[HSE] Sr3Sc2O5Cl2 in I4/mmm: cell volume per atom = 17 Å³/atom
[a learned potential, on a structure that the potential relaxed and DFT didn't] Mg5N2TeCl2 in I4/mmm: equilibrium volume V_0 from ML force field relaxation only (no DFT relaxation) = 17.56 Å³/atom, MLIP formation energy (MLIP-relaxed structure, no DFT relaxation) = -1.244 eV per atom, energy relative to competing phases from a machine-learning potential, on a geometry optimized with the potential but not with DFT = 90 meV atom⁻¹
[r²SCAN] SrEuGa4H4 in P-3m1: formation energy per atom = -0.5 eV per atom
[r²SCAN+rVV10] Hg3ZnTe4 in I-42m: formation energy per atom = -0.2 eV per atom
[PBEsol+DMFT at 600 K with a fixed double counting] Ti2MnSi2 in P4/mbm, double counting: fixed, kelvin: 600: proportion of states on the magnetic ions at the poorer edge of the DMFT band gap, defined as 0 if the gap is absent or set by a broad band = 0.0 %
[r²SCAN+rVV10] Fr2MgI4 in I4/mmm: magnetization M = 0.0 Bohr magnetons per atom
[r²SCAN+U] KLaFeO4 in P4/nmm: maximum local moment m_max = 3.08 μ_B, μ_0M = 0.00 T, magnetic energy difference ΔE = E_other − E_FM (lowest-energy other order) = -7 meV per magnetic atom
[r²SCAN] GdMnAu2 in R-3m: cell volume per atom = 21 Å³/atom
[HSE] MnBO3 in R-3: calculated minimum direct energy gap = 3.06 eV, volumetric mass density = 4.15 g cm⁻³
[r²SCAN+U] PbFe2O4 in P6_3: maximum local moment m_max = 3.66 μ_B, μ_0M = 0.00 T, magnetic energy difference ΔE = E_other − E_FM (lowest-energy other order) = -324 meV per magnetic atom
[r²SCAN] Sr7Fe2Se10 in C2/m: calculated minimum direct energy gap = 0.51 eV
[GGA-PBE] Cs3Tl3Bi2 in Cmcm: magnetization M = 0.0 Bohr magnetons per atom
[r²SCAN+U] Li4CoSnO6 in C2: magnetization M = 0.0 Bohr magnetons per atom
[r²SCAN] ErMgF5 in P21/m: cell volume per atom = 15 Å³/atom
[r²SCAN+U] Mg4Ni2TiO8 in I4/mmm: volumetric mass density = 4.37 g cm⁻³, energy above the lowest-energy combination of other phases = 42 meV atom⁻¹
[r²SCAN] ThCo2Ge2 in I4/mmm: magnetization M = 0.4 Bohr magnetons per atom
[r²SCAN] GdBe2B4O8(BO3) in Pna2_1: volumetric mass density = 3.59 g cm⁻³, energy above the lowest-energy combination of other phases = -18 meV atom⁻¹, atomisation energy per atom = 6.76 eV per atom
[HSE] Na2ZrS3 in C2/m: calculated bandgap = 2.7 eV
[HSE] Li5SbS in R3m: calculated minimum direct energy gap = 1.45 eV
[r²SCAN] Y2Ir7 in R-3m: calculated bandgap = 0.0 eV
[r²SCAN+rVV10] Co2PdS3 in P4_2/mmc: magnetization M = 0.0 Bohr magnetons per atom
[GGA-PBE] ScFe2Co3 in P6/mmm: cell volume per atom = 13 Å³/atom
[r²SCAN+rVV10] zincblende beryllium sulfide in F-43m: formation energy per atom = -1.2 eV per atom; vs experiment: formation enthalpy = -234 kJ/mol (298 K)
[HSE] Ca5TeSe4 in I4/mmm: calculated bandgap = 2.6 eV
[HSE] CsLi3Cd2S4 in I-4m2: magnetization M = 0.0 Bohr magnetons per atom
[r²SCAN+rVV10] Eu2NiO4 in I4/mmm: volumetric mass density = 8.34 g cm⁻³, energy above the lowest-energy combination of other phases = -6 meV atom⁻¹, atomisation energy per atom = 5.66 eV per atom, D(E_F) = 1.03 per eV per atom
[r²SCAN+rVV10] Li2ZnSiS4 in Pc: magnetization M = 0.0 Bohr magnetons per atom
[r²SCAN+rVV10] CoF3 (cobalt trifluoride) in Fd-3m: volumetric mass density = 3.05 g cm⁻³, energy above the lowest-energy combination of other phases = 50 meV atom⁻¹, atomisation energy per atom = 4.04 eV per atom; vs experiment: CoF3 (R-3c): cohesive energy = 3.77 eV per atom (heats of formation); CoF3 (phase not stated): density = 3.88 g/cm³ (hexagonal crystals)
[GGA-PBE] LiHSe in P63/m: volumetric mass density = 2.30 g cm⁻³, energy above the lowest-energy combination of other phases = 17 meV atom⁻¹, atomisation energy per atom = 2.80 eV per atom
[r²SCAN] NaLiGeO3 in C2/m: rigidity modulus = 85.5 GPa, modulus of elasticity in tension = 209 GPa
[PBE+U fit to orders] Tl2NiMnCl6 in P4/mmm, transition: Néel: Curie–Weiss temperature Θ_CW from exchange parameters fitted to magnetic orderings = -170 K, magnon bandwidth from energy mapping = 66 meV, spin-wave speed c from a spin model fitted to the energies of magnetic orderings = 8.1 km/s
[r²SCAN] FeCoNi2 in I-4: formation energy per atom = 0.0 eV per atom